Calculated properties

lanthanum aluminum silicide La3Al2Si4 (space group C2/m); r2SCAN meta-GGA; Si–Si nearest-neighbor distance 2.45 Å; dNN(Al–Si) 2.46 Å; dNN(La–Si) 3.01 Å
CdCu2S2Se2Si (space group Fmm2); r2SCAN meta-GGA; splitting of the top two valence bands 0.00 eV
Li4CuTaO6 (space group C2); r2SCAN meta-GGA; magnitude of the Cu spin magnetic moment with spin-orbit coupling 0.99 μB; magnitude of the O spin magnetic moment with spin-orbit coupling 0.16 μB
gadolinium copper tin sulfide Gd3CuSnS7 (space group P63); HSE06 hybrid DFT; calculated minimum vertical gap between the valence and conduction bands 2.56 eV; calculated Eg (with SOC) 2.56 eV
strontium tin telluride Sr5SnTe6 (space group C2/m); r2SCAN+rVV10; dNN(Sn–Te) 3.25 Å; dNN(Sr–Te) 3.31 Å
AsI (space group C2/m); r2SCAN+rVV10; splitting of the top two valence bands 0.41 eV
ScZrCu6 (space group Pmm2); r2SCAN meta-GGA; average interband contribution to Im(ε) in the 800–2500 nm range 34
PdGaTeO6 (space group C2/c); r2SCAN shifted to the HSE06 gap; long-wavelength refractive index 2.61; electronic part of the relative permittivity (εel) 6.81; index of refraction at 589 nm 3.73; long-wavelength Δn 0.179; birefringence at 589 nm 0.949; lowest photon energy with direct absorption coefficient α_dir ≥ 1 μm⁻¹ 1.65 eV
intermetallic FeNi6Pd2 (space group C2/m); r2SCAN meta-GGA; ⟨q_Bader⟩(Fe) 0.66 e; ⟨q_Bader⟩(Ni) 0.04 e; ⟨q_Bader⟩(Pd) -0.44 e
intermetallic CaPdPtGa2 (space group P4/nmm); r2SCAN meta-GGA; spectral width of the hyperbolic regime 0.00 eV; average interband contribution to Im(ε) in the 800–2500 nm range 51
cesium cerium plutonium selenide Cs2CePu2Se6 (space group C2/m); r2SCAN+rVV10; calculated band-gap energy 0.3 eV
hafnium nickel telluride Hf6NiTe2 (space group P-62m); r2SCAN meta-GGA; unscreened Drude plasma energy 3.00 eV; lowest principal unscreened plasma frequency 0.96 eV; lowest plasmon energy 18.51 eV; −Re(ε)/Im(ε) at a wavelength of 633 nm 0.05; solar absorptivity of the opaque material 44 %; visible light transmittance of a 10 nm film 26 %